DFT results

According to RPBE//rev-vdW-DF2, the bond scission of adsorbed AlHCl that gives AlH* and Cl* on rhodium (111) (remark: a bond is so stretched that an adsorbate may be little more than its pieces; the barrier may be far too high, as the path may not begin at the reactant's lowest pose) has a barrier height from the adsorbed reactant to the transition state of 1.21 eV.

At the r2SCAN with half a core hole level, an O atom (neighbours Ga at 1.91 Å (which has 5 O), In at 2.05 Å (5 O), In at 2.25 Å (6 O), In at 2.36 Å (6 O)) in a-InGaZnO (In:Ga:Zn = 2:1:1) (quenched structure 3, no defects, broadening of 1 eV, energy axis shifted so the ZnO peak matches experiment) (remark: such values missed their lab check; a learned potential made the glass) shows an O K-edge onset energy (σ = 0.25 Mb) of 531.08 eV, a centre of gravity of the oxygen K-edge X-ray absorption spectrum over 528–548 eV of 539.14 eV, an oxygen K-edge absorption peak energy (1st of 4 peaks) of 534.7 eV, a hν at the 2nd of 4 O K-edge absorption maxima of 539.7 eV, an O K-edge photoabsorption peak location (no. 3 of 4) of 541.2 eV and a position of the 4th of 4 absorption peaks at the O K edge of 546.9 eV.

At the harmonic transition-state theory on r2SCAN+rVV10//rev-vdW-DF2 level, the reaction TiBr4* + H* → TiBr3* + HBr* on Si-terminated TiSi(210) (axes b < c < a) (remark: the same calculation in rev-vdW-DF2 missed its lab check on barriers; the barrier may be too low, as DFT didn't follow the whole path) shows a log₁₀(k1/s⁻¹), forward step, per site with θ = 1 for each adsorbed reactant, T = 200 °C of -5.7, a log₁₀(k1/s⁻¹), forward step, per site with θ = 1 for each adsorbed reactant, T = 300 °C of -2.4, a log₁₀(k1/s⁻¹), forward step, per site with θ = 1 for each adsorbed reactant, T = 400 °C of -0.1 and a log10 kb (s⁻¹ per site, unit coverages) at 300 °C of 5.0.

At the B3LYP-D4/C-PCM with no outer waters level, [Ru(HO₂)(H₂O)₅]²⁺ in aqueous solution (octahedral, doublet, ligand bound by 1 O, protonated at O; ligand, in any protonation state: peroxide) shows a Ru–O(ligand) bond length of 1.885 Å, a minimum Ru–O(H2O) bond distance of 2.062 Å and a max. ruthenium–water bond length r(Ru–Ow) of 2.125 Å.

At the DFT-HSE06 level, a vacancy of O in Si2N2O (Cmc21) (net spin 1 μB at charge +1 and 0 μB at charge 0) (remark: one charge is never the lowest (negative U)) shows a generalised configuration coordinate offset ΔQ between the +1 and 0 charge states of 2.88 amu^½ Å and a largest single-atom relaxation between charge states +1 and 0 of 0.33 Å.

According to rev-vdW-DF2, the band of the Al-O stretch of OH bonded to two Al (mixed with the motion of the slab's own bonds; 2 modes per cell) at the reacting site after the step O-H* + O-HfCl3* → (O)2HfCl2* + HCl (earlier: HfCl4 binds at O-H and loses Cl as HCl) on hydroxyl-terminated α-Al₂O₃(0001) (15.3 μ-OH/nm²) (cell area 1.4 nm²) (remark: the product may have lower forms) has an average bond length for the stretching mode of 1.826 Å.

At the HSE06 on r2SCAN geometries level, an O atom (bonded to 1 In and 2 Ga at 1.81 to 2.31 Å) in a-InGaZnO (In:Ga:Zn = 1:3:2) (no defects, quench #4) (remark: such values missed their lab check; a learned potential made the glass; the sign means little, as η is near 1) shows a ¹⁷O quadrupolar coupling constant C_Q of -5.25 MHz.

According to LAK on r2SCAN geometries, an In atom (bonded to 5 O; 3.88 Å from the defect) at an O vacancy holding one H (charge -1; as H on metal; the missing O was bonded to 1 In and 3 Zn; nearest metals In at 1.4 Å, Zn at 1.8 Å, Zn at 2.1 Å, Zn at 2.7 Å and Zn at 3.3 Å) in amorphous In-Zn mixed oxide with a molar In-to-Zn ratio of 1:3 (remark: such values missed their lab check, which had only other elements; a learned potential made the glass; it may ionize in a larger cell; metals trap two of the electrons, and in HSE06 such forms are almost never as stable as charge +1) has a C_Q(¹¹⁵In) of -218 MHz.